DFT results

GdFe2Ge2 in I4/mmm, #139, double counting: fixed, kelvin: 600 | PBEsol+DMFT at 600 K with a fixed double counting | magnetic ions' share of the states at the poorer edge of the gap by DMFT, taken as 0 if there is no gap or a wide band sets it: 0.0 %
Ca3Cu2O4F2 in I4/mmm, double counting: following, kelvin: 600 | PBEsol+DMFT at 600 K | magnetic ions' share of the states at the poorer edge of the gap by DMFT, taken as 0 if there is no gap or a wide band sets it: 0.0 %
CaTi2O4-type MgCr2O4 | PBEsol+DMFT at 600 K | magnetic ions' share of the states at the poorer edge of the gap by DMFT, taken as 0 if there is no gap or a wide band sets it: 80 % | mean lasting moment of the Cr atoms by DMFT: 2.9 μB
CsCl-type FeCo, double counting: fixed, kelvin: 1200 | PBEsol+DMFT at 1200 K with a fixed double counting | magnetic ions' share of the states at the poorer edge of the gap by DMFT, taken as 0 if there is no gap or a wide band sets it: 0.0 %
CrBO3 in Pnma, #62, double counting: following, kelvin: 600 | PBEsol+DMFT at 600 K | magnetic ions' share of the states at the poorer edge of the gap by DMFT, taken as 0 if there is no gap or a wide band sets it: 81 %
KFeO3 in Fd-3m, #227, double counting: following, kelvin: 600 | PBEsol+DMFT at 600 K | magnetic ions' share of the states at the poorer edge of the gap by DMFT, taken as 0 if there is no gap or a wide band sets it: 19 %
double perovskite Ba2FeWO6 in Fm-3m, #225, double counting: following, kelvin: 600 | PBEsol+DMFT at 600 K | magnetic ions' share of the states at the poorer edge of the gap by DMFT, taken as 0 if there is no gap or a wide band sets it: 7 %
CaMnGe2O6 in C2/c | PBEsol+DMFT at 600 K | magnetic ions' share of the states at the poorer edge of the gap by DMFT, taken as 0 if there is no gap or a wide band sets it: 1 % | mean lasting moment of the Mn atoms by DMFT: 4.8 μB
MoF3 in R-3c, #167, double counting: following, kelvin: 600 | PBEsol+DMFT at 600 K | magnetic ions' share of the states at the poorer edge of the gap by DMFT, taken as 0 if there is no gap or a wide band sets it: 90 %
ZnCo2MnO4 in Pm, #6, double counting: following, kelvin: 600 | PBEsol+DMFT at 600 K | magnetic ions' share of the states at the poorer edge of the gap by DMFT, taken as 0 if there is no gap or a wide band sets it: 0.0 %
SrRuO3 in Imma, double counting: following, kelvin: 600 | PBEsol+DMFT at 600 K with no U on the anions | magnetic ions' share of the states at the poorer edge of the gap by DMFT, taken as 0 if there is no gap or a wide band sets it: 0.0 %
LaNiO3 in Pm-3m, j: 0.3, double counting: following, kelvin: 600 | PBEsol+DMFT at 600 K with J = 0.3 eV | magnetic ions' share of the states at the poorer edge of the gap by DMFT, taken as 0 if there is no gap or a wide band sets it: 0.0 %